DFT results

Sr2Pt2Al (Immm, orthorhombic) was studied in PBEsol, where its cell volume per atom equals 23 Å3/atom.

Ag5In (R32) was studied in PBEsol, where its K_0 equals 110 GPa.